[r2SCAN] F₆HgNa₃ (R3, no. 146), neutral sodium vacancy defect (site 2 of 3), 30-atom cell, from the pure elements (remark: doubtful): defect formation energy = 6.4 eV
[PBEsol] HfSeTe, neutral hafnium vacancy defect (next to 4 Se and 2 Te) in a sheet, 27-atom cell, from the pure elements: defect formation energy = 5.0 eV
[PET-MAD-S 1.6 (machine-learned potential)] AgCu₆Pt (P4/mmm, no. 123), neutral copper vacancy defect (next to 4 Ag and 8 Cu), 32-atom cell, from the pure elements: defect formation energy = 0.9 eV
[SevenNet-l3i5 (machine-learned potential)] Mn₂NRuZn (P4/mmm, no. 123), neutral nitrogen vacancy defect, 40-atom cell, from the pure elements: defect formation energy = 0.1 eV
[r2SCAN] rubidium tellurate (Rb₂TeO₄) (I4/mmm, no. 139), neutral argon interstitial, 35-atom cell, from the pure elements: defect formation energy = 3.3 eV
[MS1] MgCd3Zn2O6 (R3), neutral O vacancy (site 4 of 4), 24-atom cell, from the pure elements (remark: doubtful: it includes the strain energy of another functional's geometry): defect formation energy = 2.4 eV
[HSE06] MgZn5O6 (P-4m2), neutral O interstitial, 48-atom cell, from the pure elements (remark: doubtful: it includes the strain energy of another functional's geometry): defect formation energy = 2.1 eV
[SevenNet-l3i5 (machine-learned potential)] In2AlN2As (Imm2), neutral Al vacancy, 30-atom cell, from the pure elements (remark: doubtful): defect formation energy = 3.4 eV
[LDA] At₃Cd (C2, no. 5), neutral astatine vacancy defect (site 1 of 4), 32-atom cell, Cd-rich (remark: doubtful: it includes the strain energy of another functional's geometry): defect formation energy = 1.6 eV
[HSE06] Pd₂Se₃Te (Pc, no. 7), neutral antisite selenium on the palladium sublattice (next to 4 Se and 2 Te), 24-atom cell, from the pure elements (remark: doubtful: it includes the strain energy of another functional's geometry): defect formation energy = 2.8 eV
[PBEsol] FeO₈RuSr₄ (Cmmm, no. 65), neutral oxygen vacancy defect (next to 1 Fe), 28-atom cell, from the pure elements (remark: doubtful): defect formation energy = 3.2 eV
[r2SCAN] CoCu₂Sc₃ (Cmmm, no. 65), neutral scandium vacancy defect (14-fold site), 24-atom cell, from the pure elements: defect formation energy = 2.3 eV
[r²SCAN+SOC] Cu6Zn5Ge (P2/m), neutral Cu vacancy (next to 4 Cu, 1 Ge and 7 Zn), 24-atom cell, from the pure elements (remark: doubtful: it includes the strain energy of another functional's geometry): defect formation energy = 0.5 eV
[PET-OMAD-S (machine-learned potential)] Ag₃CuI₄ (I4̄2m, no. 121), neutral silver vacancy defect (site 2 of 2), 32-atom cell, from the pure elements: defect formation energy = 0.0 eV
[optPBE-vdW] AlSeO4F (P-1), neutral O interstitial, 28-atom cell, from the pure elements (remark: doubtful: it includes the strain energy of another functional's geometry): defect formation energy = 2.5 eV
[PET-OMat-S (machine-learned potential)] GaPdRuZn (F4̄3m, no. 216), neutral antisite ruthenium on the zinc sublattice, 32-atom cell, from the pure elements: defect formation energy = 1.8 eV
[vdW-DF3-opt2] Mg₃Ru (I4/mmm, no. 139), neutral ruthenium vacancy defect, 32-atom cell, Ru-rich (remark: doubtful: it includes the strain energy of another functional's geometry): defect formation energy = 0.3 eV
[PBEsol] CaCu₂Zr (P4/mmm, no. 123), neutral copper vacancy defect, 32-atom cell, from the pure elements: defect formation energy = 0.9 eV
[LDA] AlAsIn₃N₃ (Pm, no. 6), neutral antisite indium on the arsenic sublattice, 32-atom cell, from the pure elements (remark: doubtful: it includes the strain energy of another functional's geometry): defect formation energy = -0.7 eV
[r²SCAN+rVV10] RuSeTe (P2₁3, no. 198), neutral antisite ruthenium on the tellurium sublattice, 24-atom cell, from the pure elements: defect formation energy = 3.4 eV
[r²SCAN+D3(BJ)] lithium yttrium tungstate (LiYW₂O₈) (P2/c, no. 13), neutral antisite tungsten on the yttrium sublattice, 48-atom cell, from the pure elements: defect formation energy = 7.3 eV
[r2SCAN] N₅TaTi₂W₂ (P3m1, no. 156), neutral antisite tungsten on the titanium sublattice (site 2 of 2), 40-atom cell, from the pure elements: defect formation energy = 1.8 eV
[rVV10] Cd₂Mg₂SeTe₃ (C2, no. 5), neutral tellurium vacancy defect (site 1 of 3), 32-atom cell, from the pure elements (remark: doubtful: it includes the strain energy of another functional's geometry): defect formation energy = 2.5 eV
[SevenNet-0 (machine-learned potential)] AlK₃O₃ (C2/m, no. 12), neutral potassium vacancy defect (site 2 of 3), 28-atom cell, from the pure elements: defect formation energy = 2.2 eV
[r2SCAN] CdMgO₂ (I4̄2d, no. 122), neutral magnesium vacancy defect, 32-atom cell, from the pure elements: defect formation energy = 9.2 eV
[r2SCAN] CHf₃N₆Zr₄ (P1, no. 1), neutral zirconium vacancy defect (site 1 of 4), 28-atom cell, from the pure elements: defect formation energy = 3.1 eV
[PBEsol] Pd3Ni3Sn2 (Pmmm), neutral Pd vacancy (next to 6 Ni, 2 Pd and 4 Sn), 32-atom cell, from the pure elements: defect formation energy = 1.6 eV
[r²SCAN+SOC] In₂LaPd₉ (P4/mmm, no. 123), neutral palladium vacancy defect (site 2 of 4), 24-atom cell, from the pure elements (remark: doubtful: it includes the strain energy of another functional's geometry): defect formation energy = 1.2 eV
[optB88-vdW] Hf5ZrC3N3 (Amm2), neutral C-on-N antisite (next to 5 Hf and 1 Zr), 24-atom cell, from the pure elements (remark: doubtful: it includes the strain energy of another functional's geometry): defect formation energy = 1.8 eV
[N12] Cl₂GeY₂ (R3̄m, no. 166), neutral chlorine vacancy defect, 35-atom cell, from the pure elements (remark: doubtful: it includes the strain energy of another functional's geometry): defect formation energy = 3.7 eV
[HSE06] As₄AuLa₂Ni₃ (P4̄m2, no. 115), neutral gold vacancy defect, 40-atom cell, from the pure elements (remark: doubtful: it includes the strain energy of another functional's geometry): defect formation energy = 0.1 eV
[r²SCAN+rVV10] FFeO₃Sr₂ (I4mm, no. 107), neutral strontium vacancy defect (next to 4 F and 5 O), 28-atom cell, from the pure elements (remark: doubtful: it includes the strain energy of another functional's geometry): defect formation energy = 7.1 eV